Computed values

orthorhombic K2AgAuZrS4 (C222, No. 21) | MS1 (remark: doubtful: it includes the strain energy of another functional's geometry) | energy of mixing from K2Ag2ZrS4 and K2Au2ZrS4 in the C222 structure 1.100 meV/atom